Calculated properties

t-HfO2:Nd (P42/nmc) with 6.25% Nd on the cation sublattice and 1.56% charge-compensating V_O on the O sublattice (Hf30Nd2O63 SQS supercell, one configuration, matched to the polar phase's (111) plane at 0% biaxial strain, own lowest-energy orientation) was studied in r²SCAN+rVV10 (remark: the tetragonal cell is distorted, and is tetragonal only on average), where its ECN(Nd) equals 7.7, its average bond length of Nd equals 2.407 Å, its ECN(Hf) equals 6.6, its average bond length of Hf equals 2.132 Å, its ECN(O) equals 3.4 and its average bond length of O equals 2.142 Å.

ZrO2 (polar orthorhombic Pca2₁) doped with Nd on 12.5% of the cation sublattice and charge-balanced by vacancies on 3.12% of O sites (no applied stress, one SQS realization with cell contents Zr28Nd4O62) was studied in r²SCAN+rVV10 (remark: the polar phase is strongly distorted), where its ECN(Nd) equals 7.3, its average bond length of Nd equals 2.389 Å, its ECN(Zr) equals 6.5, its average bond length of Zr equals 2.145 Å, its ECN(O) equals 3.3 and its average bond length of O equals 2.161 Å.

Within r²SCAN+rVV10, Nd:ZrO2 in the antipolar Pbca phase, 6.25 cation% Nd, with compensating V_O on 1.56% of O sites (no applied stress, one SQS realization with cell contents Zr30Nd2O63) is found to have an ECN(Nd) of 6.5, an average bond length of Nd of 2.347 Å, an ECN(Zr) of 6.7, an average bond length of Zr of 2.148 Å, an ECN(O) of 3.4 and an average bond length of O of 2.152 Å.

antipolar orthorhombic (Pbca) Hf0.5Zr0.5O2 with Nd on 12.5% of the cation sites and compensating vacancies on 3.12% of the O sites (stress-free, one quasi-random Hf14Zr14Nd4O62 cell) was studied in r²SCAN+rVV10, where its ECN(Nd) equals 6.8, its average bond length of Nd equals 2.365 Å, its ECN(Hf) equals 6.6, its average bond length of Hf equals 2.127 Å, its ECN(Zr) equals 6.6 and its average bond length of Zr equals 2.145 Å.

t-HfO2:Nd (P42/nmc) with 18.8% Nd on the cation sublattice and 4.69% charge-compensating V_O on the O sublattice (no applied stress, one SQS realization with cell contents Hf26Nd6O61) was studied in r²SCAN+rVV10 (remark: the tetragonal cell is distorted, and is tetragonal only on average; nearer to cubic than to tetragonal), where its ECN(Nd) equals 7.4, its average bond length of Nd equals 2.405 Å, its ECN(Hf) equals 6.5, its average bond length of Hf equals 2.132 Å, its ECN(O) equals 3.3 and its average bond length of O equals 2.158 Å.

Within r²SCAN+rVV10, the P21/c monoclinic phase of ZrO2 with Nd dopants at 6.25% of cation sites and charge-neutralizing O vacancies at 1.56% of sites (Zr30Nd2O63 SQS supercell, one configuration, matched to the polar phase's (111) plane at 0% biaxial strain, own lowest-energy orientation) is found to have an ECN(Nd) of 6.2, an average bond length of Nd of 2.327 Å, an ECN(Zr) of 6.5, an average bond length of Zr of 2.129 Å, an ECN(O) of 3.3 and an average bond length of O of 2.130 Å.

Nd:ZrO2 in the antipolar Pbca phase, 18.8 cation% Nd, with compensating V_O on 4.69% of O sites (no applied stress, one SQS realization with cell contents Zr26Nd6O61) was studied in r²SCAN+rVV10, where its ECN(Nd) equals 7.1, its average bond length of Nd equals 2.395 Å, its ECN(Zr) equals 6.5, its average bond length of Zr equals 2.143 Å, its ECN(O) equals 3.3 and its average bond length of O equals 2.166 Å.